DFT results

According to HSE06-D3(BJ)//r2SCAN+rVV10, the reaction O-AlEt2* + OH → O-AlEt(CH2CH2)* + H2O (hydrogen abstraction by a radical; following O-H* + AlEt3 → O-AlEt2* + C2H6; the grafted Al is bonded to one O and one OH of the surface) on α-cristobalite SiO2(101) with 4.9 single silanols per nm² (1.63 nm² cell) has a calculated initial band gap Eg of the thin slab with its surface states of 5.11 eV, a position of the slab's highest filled level on the vacuum scale prior to the reaction step of -6.53 eV, a slab ε_LUMO referenced to the vacuum level (before reaction) of -1.42 eV, a calculated band gap of the thin slab after the reaction step (surface states included, any gas-phase product removed) of 3.16 eV, an E_HOMO (slab, vs. vacuum, after reaction, any gas product removed) of -4.66 eV and a lowest unoccupied eigenvalue of the final-state slab (E_vac = 0, any gas-phase product removed) of -1.50 eV.